When the (130) GaInBa2O5 surface (Imma, No. 74) (terminated by a half-occupied layer of Ga over O, from the bulk band edges) is calculated with HSE, the E_vac − E_CBM is 2.01 eV.

When the (010) VCaO3 surface (P-1, No. 2) (terminated by O over VO, from the bulk band edges) is calculated with r²SCAN+U, the E_vac − E_CBM is 4.90 eV.